Task: estimate the optB88-vdW//rev-vdW-DF2 result for the elementary step Si2H6(ads) → SiH3SiH2(ads) + H(ads) on CsCl-structured RuSi(110) terminated by both Ru and Si, at a trimethylenemethane precoverage of 2.1 nm⁻² (0.97 nm² cell, tmm: trimethylenemethane) (remark: the same calculation in rev-vdW-DF2 missed its lab check on clean surfaces' barriers; an adsorbate has partly split; it may split as it lands).
Answer: forward activation barrier from the adsorbed reactant 0.53 eV

Q: What does r2SCAN+rVV10//rev-vdW-DF2 give for the reaction SiH3N(CH3)2* → N(CH3)2* + SiH3* on Si-terminated IrSi(011) (axes b < a < c) precovered with 19.1 Ir per nm² (surface cell area 1.57 nm²) (remark: the same calculation in rev-vdW-DF2 missed its lab check on clean surfaces' barriers; it may split as it lands; only an estimate, as no saddle converged; a reactant or product has no intact minimum; further bonds break past the saddle)?
A: The forward activation barrier from the adsorbed reactant is 0.01 eV.

Q: What does rev-vdW-DF2 give for the reaction Al(C2H5)2(Cp)* → Al(C2H5)2* + (Cp)* on Al-terminated RuAl(100) (remark: this method missed its lab check; an adsorbate's ring lies on the surface, and has nearly left its metal)?
A: The forward activation barrier from the adsorbed reactant is 0.43 eV.

Task: estimate the r2SCAN+rVV10//rev-vdW-DF2 result for the reaction HCOOH* → HCOO* + H* on Mo(321) precovered with 9.0 CO per nm² (1.11 nm² cell) (remark: the same calculation in rev-vdW-DF2 missed its lab check on clean surfaces' barriers; the surface itself rearranges; the layer has a lower arrangement that the search missed; the search may have missed a lower arrangement of the layer).
Answer: forward activation barrier from the adsorbed reactant 0.79 eV

Task: estimate the optB88-vdW//rev-vdW-DF2 result for cleavage of bromine from surface-bound SiBr3N(CH3)2, with SiBr2N(CH3)2 and Br both staying adsorbed, on Mo5Si3(110) terminated by silicon (remark: the same calculation in rev-vdW-DF2 missed its lab check).
Answer: forward activation barrier from the adsorbed reactant 0.37 eV and transition-state level on the energy profile, with the gas-phase reactant as zero -0.45 eV

Task: estimate the rev-vdW-DF2 result for (CH3)2NNH2* → CH3N(CH2)NH2* + H* on Ru(0001) precovered with 9.8 NH/nm² (surface cell area 1.02 nm²) (remark: this method missed its lab check on clean surfaces' barriers; the layer rearranges into a higher form than its reference, and a lower one may exist).
Answer: forward activation barrier from the adsorbed reactant 1.03 eV and transition-state level on the energy profile, with the gas-phase reactant as zero 0.38 eV

Q: What does optB88-vdW//rev-vdW-DF2 give for the reaction H2* → 2 H* on Ni/Si-terminated NiSi(111) precovered with 6.9 Cl per nm² (1.16 nm² cell) (remark: the same calculation in rev-vdW-DF2 missed its lab check on clean surfaces' barriers; DFT didn't follow the whole path)?
A: The forward activation barrier from the adsorbed reactant is 0.71 eV and the transition-state level on the energy profile, with the gas-phase reactant as zero is 0.61 eV.

Task: estimate the optB88-vdW//rev-vdW-DF2 result for the reaction IrCl(CO)3* → Ir(CO)3* + Cl* on Al/Ir-terminated IrAl(110) precovered with 7.8 H per nm² (1.02 nm² cell) (remark: the same calculation in rev-vdW-DF2 missed its lab check on clean surfaces' barriers; a bond is so stretched that an adsorbate may be little more than its pieces; an adsorbed state may be short-lived).
Answer: forward activation barrier from the adsorbed reactant 0.23 eV